{"formula": "BaPd2P4", "sg": "I4/mmm", "xc": "r2SCAN+D3(BJ)", "mean density of states in a window of roughly ±0.4 eV centred on EF [states/eV per atom]": 0.257}
{"formula": "Mg4GaSn3", "sg": "P4/mmm", "case": "neutral Ga-on-Sn antisite defect (site 1 of 2), supercell of 32 atoms", "xc": "hybrid DFT (HSE06)", "remark": "doubtful", "mean density of states in a window of roughly ±0.4 eV centred on EF [states/eV per atom]": 0.384}